Relaxed structures from a DFT study of F at the Σ17 (530)[001] symmetric tilt grain boundary in bcc W

They can include metastable forms and reference structures, such as a clean host or a free molecule. Learned potentials proposed many of the starting structures, and made any amorphous part.

A periodic cell (1 F and 144 W atoms), relaxed in r2SCAN with the first 24 atoms held:
145
Lattice="9.507 0 0 4.7535 9.2391 0 0 0 26.6667" pbc="T T T"
W 2.265 0.269 0.547
W 5.434 0.269 0.547
W 8.603 0.269 0.547
W 3.806 2.503 0.747
W 6.975 2.503 0.747
W 10.144 2.503 0.747
W 4.998 4.759 1.617
W 8.167 4.759 1.617
W 11.336 4.759 1.617
W 6.641 6.931 1.965
W 9.81 6.931 1.965
W 12.979 6.931 1.965
W 2.679 2.311 24.702
W 5.848 2.311 24.702
W 9.017 2.311 24.702
W 1.037 0.139 25.05
W 4.206 0.139 25.05
W 7.375 0.139 25.05
W 4.599 7.122 25.92
W 7.768 7.122 25.92
W 10.937 7.122 25.92
W 3.057 4.889 26.119
W 6.226 4.889 26.119
W 9.395 4.889 26.119
W 5.222 9.093 2.647
W 8.391 9.092 2.645
W 11.559 9.093 2.646
W 2.028 2.057 3.089
W 5.197 2.057 3.089
W 8.367 2.056 3.087
W 3.529 4.201 3.688
W 6.698 4.201 3.687
W 9.868 4.2 3.688
W 5.118 6.404 4.209
W 8.288 6.404 4.208
W 11.458 6.403 4.208
W 6.735 8.568 4.76
W 9.907 8.569 4.761
W 13.074 8.567 4.762
W 3.563 1.508 5.286
W 6.733 1.509 5.287
W 9.901 1.508 5.289
W 1.963 3.677 5.845
W 5.133 3.677 5.844
W 8.301 3.672 5.838
W 3.548 5.856 6.364
W 6.714 5.857 6.359
W 9.886 5.857 6.36
W 5.139 8.028 6.933
W 8.311 8.029 6.925
W 11.484 8.027 6.931
W 1.97 0.969 7.45
W 5.144 0.969 7.449
W 8.311 0.965 7.449
W 3.539 3.139 8.008
W 6.711 3.135 8.009
W 9.879 3.135 8.008
W 5.122 5.316 8.539
W 8.288 5.305 8.51
W 11.461 5.316 8.539
W 6.732 7.483 9.07
W 9.902 7.475 9.071
W 13.071 7.478 9.097
W 0.402 0.441 9.617
W 6.748 0.435 9.614
W 3.575 0.456 9.596
W 1.909 2.6 10.206
W 5.084 2.6 10.196
W 8.256 2.575 10.194
W 3.476 4.787 10.671
W 6.647 4.788 10.665
W 9.807 4.774 10.657
W 8.361 6.921 11.161
W 5.21 6.947 11.348
W 11.547 6.94 11.36
W 6.86 9.145 11.672
W 13.201 9.117 11.71
W 10.023 9.159 11.659
W 3.383 2.133 12.519
W 6.522 2.112 12.516
W 9.685 2.126 12.557
W 7.987 4.245 12.787
W 4.87 4.374 12.782
W 11.162 4.386 12.78
F 8.974 7.047 13.236
W 5.682 8.943 13.869
W 11.967 8.963 13.884
W 8.8 9.116 13.912
W 4.177 6.731 14.053
W 7.143 6.654 14.224
W 10.771 6.652 14.37
W 2.946 4.45 14.947
W 9.281 4.447 14.949
W 6.073 4.427 14.978
W 1.294 2.288 15.291
W 4.458 2.271 15.338
W 7.623 2.264 15.309
W 2.692 0.112 16.029
W 5.874 0.132 16.022
W 9.048 0.123 15.999
W 5.884 7.155 16.472
W 9.062 7.176 16.48
W 12.267 7.176 16.504
W 4.383 5.009 17.064
W 7.559 5.012 17.053
W 10.729 5.01 17.062
W 2.794 2.819 17.57
W 5.97 2.822 17.589
W 9.137 2.827 17.563
W 1.176 0.665 18.134
W 4.35 0.664 18.138
W 7.522 0.666 18.128
W 4.349 7.727 18.675
W 7.517 7.721 18.669
W 10.687 7.725 18.668
W 5.95 5.559 19.219
W 9.12 5.559 19.21
W 12.288 5.556 19.221
W 4.365 3.379 19.733
W 7.538 3.381 19.732
W 10.704 3.379 19.734
W 2.765 1.214 20.302
W 5.937 1.214 20.306
W 9.104 1.219 20.302
W 5.937 8.276 20.825
W 9.106 8.274 20.827
W 12.276 8.276 20.825
W 4.366 6.107 21.384
W 7.535 6.107 21.382
W 10.703 6.108 21.381
W 2.784 3.931 21.905
W 5.953 3.933 21.905
W 9.122 3.934 21.903
W 1.168 1.772 22.457
W 4.338 1.772 22.456
W 7.506 1.772 22.456
W 7.499 8.81 22.979
W 10.667 8.809 22.98
W 13.836 8.81 22.979
W 5.998 6.669 23.579
W 9.165 6.669 23.579
W 12.334 6.669 23.577
W 4.434 4.465 24.023
W 7.603 4.465 24.022
W 10.772 4.466 24.022

A periodic cell (1 F and 144 W atoms), relaxed in r2SCAN with the first 24 atoms held:
145
Lattice="9.507 0 0 4.7535 9.2391 0 0 0 26.6667" pbc="T T T"
W 2.265 0.269 0.547
W 5.434 0.269 0.547
W 8.603 0.269 0.547
W 3.806 2.503 0.747
W 6.975 2.503 0.747
W 10.144 2.503 0.747
W 4.998 4.759 1.617
W 8.167 4.759 1.617
W 11.336 4.759 1.617
W 6.641 6.931 1.965
W 9.81 6.931 1.965
W 12.979 6.931 1.965
W 2.679 2.311 24.702
W 5.848 2.311 24.702
W 9.017 2.311 24.702
W 1.037 0.139 25.05
W 4.206 0.139 25.05
W 7.375 0.139 25.05
W 4.599 7.122 25.92
W 7.768 7.122 25.92
W 10.937 7.122 25.92
W 3.057 4.889 26.119
W 6.226 4.889 26.119
W 9.395 4.889 26.119
W 5.217 9.094 2.647
W 8.387 9.095 2.648
W 11.555 9.094 2.645
W 2.022 2.058 3.091
W 5.192 2.06 3.091
W 8.359 2.058 3.09
W 3.522 4.204 3.689
W 6.691 4.205 3.688
W 9.861 4.204 3.688
W 5.108 6.407 4.207
W 8.279 6.408 4.207
W 11.447 6.408 4.206
W 6.726 8.573 4.762
W 9.896 8.573 4.761
W 13.063 8.574 4.764
W 3.552 1.515 5.289
W 6.72 1.515 5.288
W 9.889 1.516 5.29
W 1.951 3.682 5.846
W 5.119 3.683 5.845
W 8.288 3.679 5.842
W 3.533 5.86 6.362
W 6.699 5.863 6.363
W 9.872 5.86 6.362
W 5.12 8.036 6.923
W 8.297 8.036 6.925
W 11.463 8.036 6.93
W 1.954 0.976 7.452
W 5.125 0.977 7.454
W 8.289 0.98 7.457
W 3.525 3.148 8.014
W 6.69 3.145 8.014
W 9.862 3.145 8.011
W 5.098 5.322 8.536
W 8.267 5.31 8.523
W 11.44 5.32 8.541
W 6.713 7.49 9.07
W 9.88 7.485 9.078
W 13.03 7.491 9.075
W 0.373 0.453 9.605
W 3.556 0.466 9.605
W 6.707 0.452 9.628
W 1.892 2.604 10.208
W 5.066 2.597 10.216
W 8.226 2.596 10.207
W 3.461 4.793 10.688
W 6.627 4.799 10.682
W 9.8 4.794 10.663
W 5.12 6.983 11.241
W 8.33 6.977 11.182
W 11.5 6.936 11.36
W 9.974 9.089 11.718
W 13.147 9.143 11.694
W 6.827 9.161 11.676
W 9.656 2.127 12.506
W 3.333 2.121 12.569
W 6.456 2.128 12.58
W 8.03 4.242 12.766
W 4.877 4.321 12.798
W 11.209 4.366 12.772
W 6.592 6.623 13.353
F 8.676 6.122 13.767
W 3.947 6.688 13.894
W 5.648 9.01 13.866
W 8.76 9.043 13.905
W 11.981 9.03 13.914
W 10.701 6.784 14.313
W 2.944 4.421 14.96
W 6.115 4.439 14.995
W 9.341 4.405 14.994
W 1.321 2.276 15.3
W 4.47 2.262 15.305
W 7.65 2.286 15.333
W 2.711 0.093 16.047
W 5.881 0.137 16.038
W 9.051 0.107 16.011
W 5.938 7.123 16.37
W 9.106 7.189 16.53
W 12.283 7.164 16.473
W 4.413 5.011 17.044
W 7.591 5.013 17.062
W 10.76 5.014 17.067
W 2.815 2.814 17.574
W 5.991 2.818 17.582
W 9.163 2.81 17.573
W 1.196 0.656 18.129
W 4.365 0.668 18.141
W 7.542 0.655 18.135
W 4.381 7.713 18.653
W 7.539 7.712 18.667
W 10.709 7.718 18.663
W 9.138 5.545 19.224
W 5.968 5.552 19.203
W 12.31 5.553 19.215
W 4.385 3.377 19.731
W 7.554 3.373 19.734
W 10.722 3.373 19.735
W 2.78 1.21 20.304
W 5.952 1.208 20.305
W 9.119 1.208 20.302
W 5.951 8.267 20.816
W 9.119 8.268 20.823
W 12.293 8.27 20.822
W 4.381 6.103 21.38
W 7.548 6.103 21.383
W 10.72 6.106 21.38
W 2.795 3.929 21.903
W 5.963 3.93 21.901
W 9.133 3.926 21.905
W 1.177 1.766 22.456
W 4.348 1.768 22.454
W 7.516 1.768 22.454
W 7.505 8.806 22.98
W 10.675 8.806 22.979
W 13.844 8.806 22.977
W 6.001 6.668 23.575
W 9.17 6.667 23.575
W 12.339 6.667 23.574
W 4.439 4.464 24.021
W 7.607 4.464 24.022
W 10.777 4.465 24.021

A periodic cell (1 F and 144 W atoms), relaxed in r2SCAN with the first 24 atoms held:
145
Lattice="9.507 0 0 4.7535 9.2391 0 0 0 26.6667" pbc="T T T"
W 2.265 0.269 0.547
W 5.434 0.269 0.547
W 8.603 0.269 0.547
W 3.806 2.503 0.747
W 6.975 2.503 0.747
W 10.144 2.503 0.747
W 4.998 4.759 1.617
W 8.167 4.759 1.617
W 11.336 4.759 1.617
W 6.641 6.931 1.965
W 9.81 6.931 1.965
W 12.979 6.931 1.965
W 2.679 2.311 24.702
W 5.848 2.311 24.702
W 9.017 2.311 24.702
W 1.037 0.139 25.05
W 4.206 0.139 25.05
W 7.375 0.139 25.05
W 4.599 7.122 25.92
W 7.768 7.122 25.92
W 10.937 7.122 25.92
W 3.057 4.889 26.119
W 6.226 4.889 26.119
W 9.395 4.889 26.119
W 5.224 9.088 2.647
W 8.393 9.09 2.648
W 11.562 9.089 2.647
W 2.033 2.053 3.092
W 5.202 2.054 3.092
W 8.372 2.053 3.091
W 3.533 4.196 3.688
W 6.703 4.197 3.689
W 9.873 4.196 3.689
W 5.126 6.4 4.213
W 8.296 6.399 4.209
W 11.465 6.399 4.212
W 6.745 8.563 4.767
W 9.914 8.562 4.764
W 13.083 8.564 4.767
W 3.573 1.501 5.292
W 6.743 1.499 5.287
W 9.912 1.499 5.29
W 1.975 3.668 5.846
W 5.144 3.669 5.845
W 8.312 3.668 5.846
W 3.561 5.85 6.36
W 6.728 5.853 6.363
W 9.898 5.85 6.363
W 5.158 8.021 6.941
W 8.324 8.016 6.938
W 11.494 8.018 6.938
W 1.987 0.957 7.465
W 5.156 0.956 7.451
W 8.327 0.96 7.463
W 3.553 3.124 8.008
W 6.718 3.124 7.994
W 9.896 3.12 8.002
W 5.14 5.307 8.528
W 8.304 5.306 8.532
W 11.48 5.309 8.532
W 6.763 7.472 9.101
W 9.927 7.466 9.094
W 13.102 7.47 9.083
W 0.439 0.428 9.639
W 3.608 0.427 9.617
W 6.759 0.418 9.617
W 1.933 2.586 10.215
W 5.122 2.576 10.189
W 8.243 2.576 10.222
W 3.502 4.787 10.636
W 6.649 4.777 10.641
W 9.824 4.757 10.627
W 5.236 6.925 11.342
W 11.587 6.921 11.347
W 8.426 6.943 11.352
W 6.97 9.063 11.713
W 10.075 9.095 11.727
W 13.213 9.086 11.691
W 3.534 2.167 12.409
W 9.29 2.234 12.597
W 6.451 2.105 12.673
W 11.213 4.487 12.72
W 4.867 4.372 12.755
W 8.015 4.426 12.776
F 1.587 1.608 13.43
W 5.663 8.794 13.916
W 8.829 8.961 13.906
W 12.016 8.967 13.884
W 4.088 6.715 14.085
W 10.474 6.748 14.141
W 7.285 6.733 14.157
W 2.889 4.438 14.937
W 6.065 4.473 14.959
W 9.242 4.481 14.957
W 4.42 2.284 15.305
W 7.59 2.312 15.315
W 1.241 2.314 15.478
W 2.704 0.126 16.04
W 5.865 0.149 16
W 9.027 0.137 16.002
W 5.878 7.165 16.47
W 9.048 7.183 16.463
W 12.214 7.178 16.451
W 4.357 5.032 17.031
W 7.534 5.032 17.044
W 10.705 5.045 17.052
W 2.774 2.835 17.584
W 5.94 2.842 17.57
W 9.113 2.837 17.583
W 1.161 0.664 18.149
W 4.339 0.674 18.13
W 7.502 0.674 18.123
W 4.336 7.733 18.651
W 7.508 7.731 18.663
W 10.678 7.736 18.655
W 5.934 5.569 19.209
W 9.104 5.568 19.208
W 12.275 5.568 19.207
W 4.357 3.393 19.732
W 7.52 3.392 19.73
W 10.691 3.392 19.737
W 2.758 1.222 20.301
W 5.927 1.222 20.299
W 9.092 1.222 20.301
W 5.926 8.279 20.825
W 9.098 8.281 20.819
W 12.265 8.281 20.819
W 4.357 6.116 21.376
W 7.526 6.115 21.378
W 10.695 6.115 21.376
W 2.778 3.939 21.902
W 5.945 3.939 21.9
W 9.113 3.939 21.902
W 1.162 1.776 22.456
W 4.332 1.776 22.455
W 7.499 1.776 22.454
W 7.494 8.814 22.977
W 10.663 8.814 22.977
W 13.831 8.813 22.978
W 5.992 6.671 23.577
W 9.161 6.672 23.574
W 12.329 6.672 23.575
W 4.431 4.469 24.02
W 7.601 4.469 24.02
W 10.77 4.468 24.019

A periodic cell (1 F and 143 W atoms), relaxed in r2SCAN with the first 24 atoms held:
144
Lattice="9.507 0 0 4.7535 9.2391 0 0 0 26.6667" pbc="T T T"
W 2.265 0.269 0.547
W 5.434 0.269 0.547
W 8.603 0.269 0.547
W 3.806 2.503 0.747
W 6.975 2.503 0.747
W 10.144 2.503 0.747
W 4.998 4.759 1.617
W 8.167 4.759 1.617
W 11.336 4.759 1.617
W 6.641 6.931 1.965
W 9.81 6.931 1.965
W 12.979 6.931 1.965
W 2.679 2.311 24.702
W 5.848 2.311 24.702
W 9.017 2.311 24.702
W 1.037 0.139 25.05
W 4.206 0.139 25.05
W 7.375 0.139 25.05
W 4.599 7.122 25.92
W 7.768 7.122 25.92
W 10.937 7.122 25.92
W 3.057 4.889 26.119
W 6.226 4.889 26.119
W 9.395 4.889 26.119
W 5.227 9.082 2.658
W 8.396 9.081 2.656
W 11.566 9.082 2.657
W 2.038 2.042 3.108
W 5.207 2.043 3.108
W 8.377 2.043 3.108
W 3.545 4.183 3.703
W 6.716 4.181 3.702
W 9.884 4.183 3.704
W 5.14 6.378 4.227
W 8.308 6.378 4.233
W 11.476 6.378 4.232
W 6.756 8.538 4.786
W 9.924 8.535 4.784
W 13.093 8.537 4.785
W 3.588 1.474 5.308
W 6.758 1.476 5.312
W 9.926 1.476 5.316
W 1.988 3.638 5.874
W 5.161 3.642 5.871
W 8.332 3.642 5.879
W 3.575 5.815 6.397
W 6.753 5.814 6.392
W 9.918 5.812 6.406
W 5.179 7.975 6.961
W 8.346 7.975 6.967
W 11.512 7.977 6.97
W 2.006 0.918 7.485
W 5.178 0.914 7.481
W 8.346 0.918 7.487
W 3.576 3.076 8.024
W 6.756 3.081 8.04
W 9.918 3.084 8.062
W 11.487 5.245 8.6
W 5.159 5.26 8.567
W 8.353 5.256 8.609
W 6.784 7.406 9.13
W 13.113 7.419 9.134
W 9.959 7.4 9.151
W 0.456 0.37 9.639
W 3.621 0.375 9.634
W 6.795 0.388 9.644
W 5.12 2.508 10.233
W 1.951 2.514 10.287
W 8.31 2.538 10.269
W 3.548 4.686 10.639
W 6.673 4.712 10.661
W 9.896 4.643 10.837
W 8.44 6.844 11.413
W 5.282 6.874 11.418
W 11.611 6.914 11.362
W 6.925 9.046 11.715
W 10.076 9.039 11.71
W 13.265 9.085 11.712
W 6.453 2.039 12.619
W 3.25 2.1 12.613
F 11.098 5.249 12.739
W 9.624 2.141 12.793
W 4.845 4.307 12.755
W 7.884 4.296 12.81
W 12.046 8.939 13.889
W 5.694 8.987 13.874
W 8.856 8.984 13.894
W 7.339 6.774 14.133
W 4.201 6.747 14.153
W 10.529 6.797 14.188
W 2.778 4.493 14.716
W 6.018 4.55 14.926
W 9.137 4.533 14.951
W 4.353 2.394 15.269
W 7.545 2.353 15.311
W 10.713 2.36 15.279
W 2.677 0.202 15.968
W 5.847 0.224 15.96
W 9.018 0.211 15.968
W 5.86 7.232 16.435
W 9.038 7.244 16.434
W 12.192 7.227 16.421
W 4.303 5.079 16.954
W 7.5 5.085 17.018
W 10.684 5.069 16.976
W 2.748 2.899 17.511
W 5.911 2.894 17.534
W 9.086 2.889 17.551
W 1.144 0.724 18.096
W 4.312 0.724 18.092
W 7.479 0.722 18.097
W 4.312 7.776 18.616
W 7.481 7.777 18.627
W 10.653 7.779 18.615
W 5.906 5.609 19.176
W 9.087 5.61 19.174
W 12.25 5.607 19.163
W 4.332 3.433 19.691
W 7.501 3.431 19.7
W 10.675 3.429 19.697
W 2.738 1.259 20.268
W 5.906 1.257 20.272
W 9.076 1.256 20.275
W 5.911 8.314 20.794
W 9.081 8.313 20.796
W 12.25 8.312 20.796
W 4.341 6.143 21.347
W 10.681 6.144 21.348
W 7.51 6.143 21.353
W 2.762 3.964 21.878
W 5.929 3.963 21.879
W 9.101 3.964 21.879
W 1.152 1.797 22.439
W 4.319 1.798 22.438
W 7.489 1.798 22.437
W 7.487 8.835 22.961
W 10.656 8.833 22.963
W 13.824 8.833 22.961
W 5.984 6.686 23.557
W 9.152 6.686 23.561
W 12.321 6.685 23.559
W 4.426 4.483 24.005
W 7.595 4.481 24.007
W 10.763 4.483 24.006

A periodic cell (1 F and 144 W atoms), relaxed in r2SCAN with the first 24 atoms held:
145
Lattice="9.507 0 0 4.7535 9.2391 0 0 0 26.6667" pbc="T T T"
W 2.265 0.269 0.547
W 5.434 0.269 0.547
W 8.603 0.269 0.547
W 3.806 2.503 0.747
W 6.975 2.503 0.747
W 10.144 2.503 0.747
W 4.998 4.759 1.617
W 8.167 4.759 1.617
W 11.336 4.759 1.617
W 6.641 6.931 1.965
W 9.81 6.931 1.965
W 12.979 6.931 1.965
W 2.679 2.311 24.702
W 5.848 2.311 24.702
W 9.017 2.311 24.702
W 1.037 0.139 25.05
W 4.206 0.139 25.05
W 7.375 0.139 25.05
W 4.599 7.122 25.92
W 7.768 7.122 25.92
W 10.937 7.122 25.92
W 3.057 4.889 26.119
W 6.226 4.889 26.119
W 9.395 4.889 26.119
W 5.213 9.067 2.643
W 8.382 9.068 2.644
W 11.552 9.067 2.646
W 2.017 2.029 3.091
W 5.188 2.027 3.09
W 8.355 2.027 3.093
W 3.522 4.163 3.683
W 6.692 4.161 3.681
W 9.86 4.163 3.684
W 5.107 6.362 4.21
W 8.28 6.36 4.212
W 11.447 6.36 4.211
W 6.726 8.516 4.764
W 9.892 8.513 4.769
W 13.057 8.514 4.763
W 6.719 1.449 5.285
W 9.888 1.446 5.282
W 3.552 1.45 5.287
W 1.949 3.611 5.843
W 5.118 3.606 5.839
W 8.284 3.606 5.845
W 3.529 5.78 6.36
W 6.7 5.778 6.351
W 9.867 5.784 6.364
W 5.127 7.948 6.93
W 8.293 7.946 6.941
W 11.451 7.943 6.937
W 1.952 0.893 7.449
W 5.12 0.883 7.457
W 8.286 0.877 7.455
W 3.521 3.043 8.011
W 6.684 3.031 7.994
W 9.856 3.034 7.987
W 5.094 5.21 8.519
W 8.256 5.21 8.526
W 11.433 5.219 8.535
W 6.723 7.381 9.026
W 9.866 7.353 9.148
W 13.055 7.364 9.072
W 0.401 0.346 9.599
W 6.738 0.322 9.598
W 3.579 0.351 9.588
W 8.207 2.446 10.227
W 1.878 2.457 10.237
W 5.049 2.48 10.26
W 6.55 4.58 10.635
W 9.76 4.583 10.593
W 3.407 4.637 10.654
W 5.037 6.829 11.223
W 11.609 6.828 11.401
F 7.207 6.986 11.356
W 10.038 9.033 11.669
W 13.209 9.035 11.671
W 6.882 9.064 11.673
W 9.074 6.482 12.286
W 3.164 2.053 12.702
W 9.54 2.066 12.713
W 7.847 4.145 12.795
W 11.048 4.311 12.768
W 4.77 4.387 12.799
W 6.262 2.008 13.02
W 5.806 8.977 13.9
W 8.952 9.023 13.908
W 12.143 8.988 13.914
W 4.299 6.788 14.213
W 10.69 6.823 14.343
W 7.462 6.808 14.412
W 2.908 4.6 14.908
W 9.229 4.608 14.897
W 6.075 4.601 14.957
W 1.274 2.415 15.316
W 4.447 2.423 15.333
W 7.622 2.405 15.363
W 2.751 0.281 15.996
W 5.933 0.274 15.991
W 9.103 0.259 15.982
W 5.936 7.29 16.517
W 9.109 7.301 16.51
W 12.294 7.285 16.506
W 4.394 5.119 17.047
W 10.737 5.122 17.041
W 7.573 5.112 17.066
W 2.808 2.942 17.561
W 5.978 2.939 17.577
W 9.153 2.94 17.564
W 1.205 0.769 18.128
W 4.375 0.768 18.126
W 7.546 0.768 18.125
W 4.373 7.823 18.664
W 7.542 7.824 18.669
W 10.718 7.825 18.666
W 5.968 5.642 19.223
W 9.141 5.647 19.216
W 12.304 5.641 19.217
W 4.381 3.461 19.731
W 7.555 3.46 19.737
W 10.723 3.463 19.73
W 2.784 1.29 20.297
W 5.953 1.289 20.299
W 9.122 1.29 20.299
W 5.951 8.344 20.826
W 9.121 8.344 20.825
W 12.289 8.344 20.823
W 4.381 6.168 21.384
W 7.55 6.167 21.381
W 10.719 6.168 21.381
W 2.795 3.984 21.904
W 5.965 3.983 21.904
W 9.134 3.985 21.904
W 1.175 1.815 22.458
W 4.346 1.815 22.456
W 7.514 1.815 22.458
W 7.506 8.848 22.973
W 10.674 8.848 22.974
W 13.843 8.848 22.975
W 6.006 6.696 23.577
W 9.175 6.697 23.576
W 12.344 6.698 23.576
W 4.444 4.489 24.021
W 7.613 4.491 24.02
W 10.782 4.49 24.021

A periodic cell (1 F and 144 W atoms), relaxed in r2SCAN with the first 24 atoms held:
145
Lattice="9.507 0 0 4.7535 9.2391 0 0 0 26.6667" pbc="T T T"
W 2.265 0.269 0.547
W 5.434 0.269 0.547
W 8.603 0.269 0.547
W 3.806 2.503 0.747
W 6.975 2.503 0.747
W 10.144 2.503 0.747
W 4.998 4.759 1.617
W 8.167 4.759 1.617
W 11.336 4.759 1.617
W 6.641 6.931 1.965
W 9.81 6.931 1.965
W 12.979 6.931 1.965
W 2.679 2.311 24.702
W 5.848 2.311 24.702
W 9.017 2.311 24.702
W 1.037 0.139 25.05
W 4.206 0.139 25.05
W 7.375 0.139 25.05
W 4.599 7.122 25.92
W 7.768 7.122 25.92
W 10.937 7.122 25.92
W 3.057 4.889 26.119
W 6.226 4.889 26.119
W 9.395 4.889 26.119
W 5.217 9.091 2.646
W 8.387 9.092 2.647
W 11.555 9.091 2.645
W 2.022 2.055 3.09
W 5.192 2.056 3.09
W 8.36 2.054 3.09
W 3.523 4.199 3.688
W 6.692 4.199 3.687
W 9.861 4.198 3.686
W 5.11 6.401 4.208
W 8.28 6.402 4.207
W 11.449 6.402 4.206
W 6.727 8.566 4.762
W 9.897 8.567 4.761
W 13.065 8.566 4.763
W 3.553 1.507 5.288
W 6.721 1.506 5.288
W 9.89 1.507 5.287
W 1.952 3.673 5.844
W 5.12 3.674 5.845
W 8.288 3.67 5.84
W 3.536 5.85 6.363
W 6.7 5.854 6.362
W 9.873 5.85 6.359
W 5.123 8.025 6.924
W 8.298 8.025 6.924
W 11.465 8.024 6.931
W 1.956 0.964 7.451
W 5.127 0.965 7.452
W 8.291 0.964 7.453
W 3.525 3.137 8.013
W 6.691 3.131 8.013
W 9.862 3.132 8.006
W 5.101 5.309 8.537
W 8.266 5.298 8.52
W 11.442 5.311 8.539
W 6.718 7.475 9.075
W 9.887 7.471 9.072
W 13.042 7.471 9.081
W 0.38 0.44 9.604
W 6.719 0.435 9.624
W 3.558 0.452 9.599
W 1.889 2.597 10.204
W 5.071 2.582 10.214
W 8.23 2.571 10.201
W 3.452 4.777 10.678
W 6.628 4.771 10.681
W 9.78 4.771 10.652
W 8.342 6.953 11.19
W 5.139 6.956 11.257
W 11.513 6.922 11.373
W 6.832 9.14 11.674
W 9.99 9.09 11.691
W 13.173 9.12 11.698
W 3.334 2.094 12.524
W 9.674 2.104 12.509
W 6.453 2.092 12.632
W 8.015 4.226 12.787
W 4.851 4.311 12.791
W 11.147 4.418 12.775
W 6.735 6.514 13.333
W 5.683 8.975 13.894
W 12.017 8.979 13.907
W 8.836 9.088 13.896
W 4.103 6.717 14.069
F 8.621 6.99 14.259
W 10.762 6.69 14.365
W 2.951 4.443 14.937
W 9.339 4.397 14.955
W 6.121 4.461 14.974
W 1.3 2.302 15.298
W 4.461 2.273 15.31
W 7.627 2.289 15.333
W 2.702 0.146 16.042
W 5.89 0.15 16.029
W 9.052 0.126 16.009
W 5.933 7.163 16.415
W 9.081 7.185 16.549
W 12.265 7.173 16.497
W 4.408 5.022 17.039
W 7.581 5.014 17.058
W 10.749 5.014 17.071
W 2.811 2.835 17.571
W 5.985 2.835 17.584
W 9.155 2.823 17.58
W 1.193 0.673 18.133
W 4.365 0.682 18.141
W 7.538 0.668 18.134
W 4.38 7.727 18.656
W 7.537 7.726 18.659
W 10.703 7.732 18.67
W 5.966 5.564 19.21
W 9.135 5.558 19.223
W 12.306 5.562 19.216
W 4.38 3.389 19.731
W 7.55 3.384 19.733
W 10.718 3.383 19.739
W 2.777 1.219 20.302
W 5.949 1.218 20.305
W 9.116 1.217 20.304
W 5.946 8.277 20.82
W 9.114 8.278 20.826
W 12.289 8.278 20.825
W 4.378 6.111 21.38
W 7.544 6.112 21.38
W 10.716 6.113 21.381
W 2.793 3.936 21.904
W 5.961 3.937 21.903
W 9.13 3.934 21.905
W 1.175 1.772 22.458
W 4.346 1.774 22.454
W 7.513 1.774 22.455
W 7.505 8.812 22.98
W 10.674 8.811 22.979
W 13.842 8.811 22.978
W 6.001 6.671 23.577
W 9.17 6.67 23.578
W 12.338 6.67 23.575
W 4.439 4.467 24.022
W 7.607 4.468 24.022
W 10.776 4.467 24.022

A periodic cell (1 F and 144 W atoms), relaxed in r2SCAN with the first 24 atoms held:
145
Lattice="9.507 0 0 4.7535 9.2391 0 0 0 26.6667" pbc="T T T"
W 2.265 0.269 0.547
W 5.434 0.269 0.547
W 8.603 0.269 0.547
W 3.806 2.503 0.747
W 6.975 2.503 0.747
W 10.144 2.503 0.747
W 4.998 4.759 1.617
W 8.167 4.759 1.617
W 11.336 4.759 1.617
W 6.641 6.931 1.965
W 9.81 6.931 1.965
W 12.979 6.931 1.965
W 2.679 2.311 24.702
W 5.848 2.311 24.702
W 9.017 2.311 24.702
W 1.037 0.139 25.05
W 4.206 0.139 25.05
W 7.375 0.139 25.05
W 4.599 7.122 25.92
W 7.768 7.122 25.92
W 10.937 7.122 25.92
W 3.057 4.889 26.119
W 6.226 4.889 26.119
W 9.395 4.889 26.119
W 5.218 9.094 2.646
W 8.388 9.095 2.647
W 11.556 9.094 2.645
W 2.022 2.058 3.09
W 5.192 2.059 3.09
W 8.361 2.058 3.089
W 3.523 4.203 3.688
W 6.692 4.204 3.688
W 9.862 4.203 3.688
W 5.11 6.406 4.207
W 8.28 6.407 4.207
W 11.448 6.407 4.205
W 6.727 8.571 4.761
W 9.898 8.572 4.76
W 13.065 8.571 4.763
W 3.554 1.514 5.287
W 6.722 1.514 5.285
W 9.892 1.514 5.288
W 1.952 3.681 5.843
W 5.12 3.682 5.845
W 8.289 3.678 5.841
W 3.536 5.858 6.363
W 6.702 5.861 6.363
W 9.874 5.86 6.362
W 5.126 8.033 6.924
W 8.3 8.034 6.924
W 11.468 8.033 6.928
W 1.956 0.975 7.449
W 5.128 0.974 7.449
W 8.294 0.972 7.45
W 3.526 3.147 8.013
W 6.694 3.142 8.01
W 9.863 3.143 8.008
W 5.104 5.321 8.539
W 8.268 5.312 8.525
W 11.443 5.322 8.54
W 6.716 7.486 9.072
W 9.881 7.482 9.08
W 13.039 7.483 9.081
W 0.378 0.448 9.602
W 6.721 0.447 9.617
W 3.556 0.46 9.595
W 1.892 2.609 10.201
W 5.072 2.602 10.202
W 8.234 2.583 10.192
W 3.458 4.791 10.684
W 6.633 4.781 10.683
W 9.79 4.781 10.661
W 8.353 6.95 11.199
W 5.147 6.964 11.266
W 11.512 6.949 11.359
W 9.992 9.143 11.674
W 13.166 9.129 11.699
W 6.827 9.151 11.667
W 3.357 2.106 12.519
W 9.689 2.11 12.499
W 6.47 2.113 12.599
W 8.009 4.199 12.799
W 4.859 4.319 12.797
W 11.16 4.409 12.782
W 6.684 6.498 13.368
F 8.77 6.984 13.505
W 5.651 8.979 13.87
W 11.959 8.991 13.888
W 8.767 9.097 13.896
W 4.006 6.721 13.991
W 10.724 6.68 14.383
W 2.95 4.424 14.949
W 9.335 4.425 14.962
W 6.116 4.459 14.981
W 1.303 2.281 15.292
W 4.464 2.261 15.321
W 7.625 2.278 15.332
W 2.706 0.1 16.041
W 5.88 0.134 16.034
W 9.043 0.111 16
W 5.937 7.141 16.392
W 9.103 7.186 16.545
W 12.281 7.167 16.5
W 4.409 5.012 17.046
W 7.593 5.016 17.054
W 10.753 5.007 17.073
W 2.809 2.818 17.572
W 5.986 2.827 17.585
W 9.156 2.814 17.574
W 1.192 0.662 18.128
W 4.362 0.675 18.144
W 7.537 0.66 18.134
W 4.375 7.719 18.656
W 7.532 7.718 18.669
W 10.701 7.721 18.669
W 9.134 5.547 19.225
W 5.966 5.558 19.206
W 12.307 5.554 19.218
W 4.382 3.382 19.732
W 7.551 3.378 19.731
W 10.718 3.375 19.738
W 2.777 1.213 20.304
W 5.948 1.211 20.305
W 9.116 1.212 20.303
W 5.948 8.272 20.817
W 9.115 8.271 20.826
W 12.291 8.273 20.825
W 4.378 6.107 21.38
W 7.545 6.104 21.383
W 10.717 6.108 21.381
W 2.793 3.931 21.904
W 5.961 3.932 21.902
W 9.13 3.93 21.906
W 1.176 1.769 22.456
W 4.346 1.77 22.454
W 7.514 1.77 22.454
W 7.503 8.808 22.98
W 10.673 8.808 22.979
W 13.842 8.808 22.978
W 6 6.669 23.575
W 9.169 6.668 23.577
W 12.338 6.668 23.575
W 4.438 4.465 24.022
W 7.607 4.465 24.023
W 10.776 4.466 24.021
